Simulation summary

Ca3ZnO4 (space group Cmmm) by rigid-ion Morse (force field) => bulk modulus 126 GPa
Al3Au5 (space group Cmmm) by PET-OMat-S (machine-learned potential) (remark: doubtful: it relaxed to a cell whose proportions differ from the given one's by over 8%) => bulk modulus 118 GPa